Computed values

[RPBE] P diffusion along the fcc Rh Σ3[1-10](111) STGB (remark: the same calculation in r2SCAN missed its lab check): migration barrier of the pair of substitutional P and a vacancy on Rh sites (along [1-10]) = 0.61 eV, migration barrier of the pair of substitutional P and a vacancy on Rh sites (along [11-2]) = 0.61 eV, migration barrier of the P interstitial or interstitialcy (along [1-10]) = 1.40 eV, migration barrier of the P interstitial or interstitialcy (along [11-2]) = 1.40 eV